{"formula": "TaSiC2", "sg": "P-4m2", "xc": "PET-OMAD-S (machine-learned potential)", "Voigt–Reuss–Hill shear modulus [GPa]": 80.40, "E_Hill [GPa]": 213.7, "elastic stiffness coefficient c11 [GPa]": 368.5, "elastic stiffness coefficient c12 [GPa]": 87.95, "elastic stiffness coefficient c13 [GPa]": 161.3, "elastic stiffness coefficient c33 [GPa]": 318.9}
{"formula": "Al2SbP", "sg": "P3m1", "xc": "PET-OMAD-S (machine-learned potential)", "Voigt–Reuss–Hill shear modulus [GPa]": 30.41, "E_Hill [GPa]": 78.54, "elastic stiffness coefficient c11 [GPa]": 102.5, "elastic stiffness coefficient c12 [GPa]": 44.76, "elastic stiffness coefficient c13 [GPa]": 36.17, "elastic stiffness coefficient c33 [GPa]": 126.3}
{"formula": "SrCa3O4", "sg": "Pm-3m", "xc": "PET-OMAD-S (machine-learned potential)", "Voigt–Reuss–Hill shear modulus [GPa]": 71.30, "E_Hill [GPa]": 174.5, "ω_max(Γ) of the simulation cell [cm⁻¹]": 392.8, "alloy formation enthalpy from the Fm-3m parent compounds SrO and CaO [meV/atom]": 40.29, "Voigt-Reuss-Hill Poisson ratio ν_VRH": 0.223, "polycrystalline P-wave velocity [km/s]": 7.159}
{"formula": "TaMo2", "sg": "P-3m1", "xc": "PET-OMat-S (machine-learned potential)", "Voigt–Reuss–Hill shear modulus [GPa]": 87.22, "E_Hill [GPa]": 232.5, "elastic stiffness coefficient c11 [GPa]": 348.8, "elastic stiffness coefficient c12 [GPa]": 171.4, "elastic stiffness coefficient c13 [GPa]": 184.1, "elastic stiffness coefficient c33 [GPa]": 309.3}